First-principles data

| Compound | Space group | Theory | Remark | Result |
|---|---|---|---|---|
| ThTe2I2 | C2/m | r2SCAN + spin-orbit coupling | - | valence spin splitting 0.00 meV; valence spin splitting coefficient α 0.00 eV Å; conduction spin splitting 0.00 meV; conduction spin splitting coefficient α 0.00 eV Å |
| C12H12N8NiO | P-1 | r2SCAN+rVV10 shifted to the HSE06 gap | - | refractive index at long wavelengths 1.67; electronic permittivity 2.78; refractive index at 589 nm 1.69; birefringence at long wavelengths 0.169; birefringence at 589 nm 0.178; Abbe number 41 |
| Rb2CrSnBr6 | I4/mmm | r2SCAN+U+rVV10 | - | sizes of spin moments (with spin-orbit coupling, Cr) 3.59 μB |
| Zr2HfCa3N6 | C2/m | r2SCAN shifted to the HSE06 gap | - | refractive index at long wavelengths 2.77; electronic permittivity 7.69; refractive index at 589 nm 3.42; birefringence at long wavelengths 0.160; birefringence at 589 nm 0.223; onset of direct absorption at 1 per μm 2.12 eV |
| LiAuP2 | Cc | r2SCAN meta-GGA | - | calculated band gap 0.40 eV |
| BiCa3P | C2/c | r2SCAN+rVV10 | - | electron density of states mass 0.20 m_e; effective density of conduction states at 300 K 2.3e+18 per cm³; distance to the next conduction band 0.14 eV; hole mass 0.79 m_e; hole density of states mass 0.97 m_e; effective density of valence states at 300 K 2.4e+19 per cm³ |
| NaBrO2 | P2_1/c | r2SCAN meta-GGA | - | mean electron mass 1.60 m_e |
| ordered La3NSe1.5S0.5 | C2/m | r2SCAN meta-GGA | - | unscreened plasma energy of free electrons 2.96 eV; least unscreened plasma energy over polarisations 2.20 eV; lowest plasmon 1.94 eV; width of clear window above plasmon 0.00 eV; sunlight absorbed by an opaque piece 57 %; daylight through a 10 nm film 83 % |
| VScLiF6 | P4_2nm | r2SCAN+U | - | electron mass (in the ab plane) 11 m_e; electron mass (along c) 28 m_e |
| AgLaBaTeSe2 | Cmcm | r2SCAN+rVV10 | elastically unstable | density 5.91 g/cm³ |
| SnBi2Se4 | Cmcm | r2SCAN+rVV10 | - | electron mass (along a) 0.097 m_e; electron mass (along b) 0.18 m_e; electron mass (along c) 1.6 m_e |
| Au5RhY6 | Immm | r2SCAN meta-GGA | - | interband ε2 (3 eV) 6.7; interband ε2 (5 eV) 8.1 |